DFT results

When Sc6CS5 (C2/m, no. 12) is calculated with DFT-r2SCAN, the G is 72.6 GPa, the E is 177 GPa, the negative ratio of transverse to axial strain is 0.22, the calculated density is 3.60 g cm⁻³, the modulus of hydrostatic compression is 106 GPa and the universal anisotropy index A^U is 0.25.
We ran DFT-r2SCAN on intermetallic Y4MgRh5 (P4/mmm, no. 123) and found that its G is 46.0 GPa, its E is 122 GPa, its negative ratio of transverse to axial strain is 0.33, its calculated density is 7.85 g cm⁻³, its modulus of hydrostatic compression is 118 GPa and its universal anisotropy index A^U is 0.06.
We ran DFT-r2SCAN on intermetallic Cu3Ag2 (P4/nmm, no. 129) and found that its G is 33.0 GPa, its E is 91.2 GPa, its negative ratio of transverse to axial strain is 0.38, its calculated density is 9.78 g cm⁻³, its modulus of hydrostatic compression is 128 GPa and its universal anisotropy index A^U is 4.6.
We ran DFT-r2SCAN on intermetallic ZrPt5Ga (P4/mmm, no. 123) and found that its G is 89.1 GPa, its E is 235 GPa, its negative ratio of transverse to axial strain is 0.32, its calculated density is 16.5 g cm⁻³, its modulus of hydrostatic compression is 212 GPa and its universal anisotropy index A^U is 0.24.
When La2Y2S3 (C2/m) is calculated with r2SCAN+rVV10, the G is 38.4 GPa, the E is 97.8 GPa, the negative ratio of transverse to axial strain is 0.27, the calculated density is 5.06 g cm⁻³, the modulus of hydrostatic compression is 70.9 GPa and the universal anisotropy index A^U is 0.92.
When La6Sb3TeSe2 (C2/m, no. 12) is calculated with r2SCAN+rVV10, the G is 34.6 GPa, the E is 87.7 GPa, the negative ratio of transverse to axial strain is 0.27, the calculated density is 6.34 g cm⁻³, the modulus of hydrostatic compression is 62.8 GPa and the universal anisotropy index A^U is 2.0.
We ran DFT-r2SCAN on intermetallic W3Mo (Cmmm, no. 65) and found that its G is 153 GPa, its E is 394 GPa, its negative ratio of transverse to axial strain is 0.29, its calculated density is 17 g cm⁻³, its modulus of hydrostatic compression is 309 GPa and its universal anisotropy index A^U is 0.05.
When HgC4N3H5Cl2 (P21/m, no. 11) is calculated with r2SCAN+rVV10, the G is 6.5 GPa, the E is 17.3 GPa, the negative ratio of transverse to axial strain is 0.33, the calculated density is 3.37 g cm⁻³, the modulus of hydrostatic compression is 16.8 GPa and the universal anisotropy index A^U is 2.9.
We ran DFT-r2SCAN on intermetallic ZrNiCuZn (F-43m, no. 216) and found that its G is 32.0 GPa, its E is 89.5 GPa, its negative ratio of transverse to axial strain is 0.40, its calculated density is 8.12 g cm⁻³, its modulus of hydrostatic compression is 147 GPa and its universal anisotropy index A^U is 0.01.
We ran DFT-r2SCAN on Ti2In3 (P4/m) and found that its G is 53.0 GPa, its E is 132 GPa, its negative ratio of transverse to axial strain is 0.25, its calculated density is 7.36 g cm⁻³, its modulus of hydrostatic compression is 87.5 GPa and its universal anisotropy index A^U is 0.22.
When TiTaGe (titanium tantalum germanide) (P-62m, no. 189) is calculated with DFT-r2SCAN, the G is 88.8 GPa, the E is 229 GPa, the negative ratio of transverse to axial strain is 0.29, the calculated density is 10.3 g cm⁻³, the modulus of hydrostatic compression is 180 GPa and the universal anisotropy index A^U is 0.22.
We ran DFT-r2SCAN on Zr2V2GeSi (P4mm, no. 99) and found that its G is 82.2 GPa, its E is 207 GPa, its negative ratio of transverse to axial strain is 0.26, its calculated density is 6.40 g cm⁻³, its modulus of hydrostatic compression is 144 GPa and its universal anisotropy index A^U is 2.8.